Simulation summary

Within RS-DDH, lanthanum sesquisulfide [R3̄] is found to have a calculated energy band gap of 4.0 eV. Experiment gives La2S3 (phase not stated) a band gap of 2.7 eV.
Al₆AgCuNi₄ [C2/m] was studied in r²SCAN, where its D(E) averaged from about 0.4 eV below to about 0.4 eV above E_F equals 0.279 states/eV per atom.
Within LDA, GaPtNiCa₂ [Imm2] is found to have a D(E) averaged from about 0.2 eV below to about 0.2 eV above E_F of 0.499 states/eV per atom.
Within WC, SnInAu₂ [I4̄m2] is found to have a D(E) averaged from about 0.2 eV below to about 0.2 eV above E_F of 0.349 states/eV per atom and an avg. Fermi velocity v_F of 10.12 10⁵ m/s.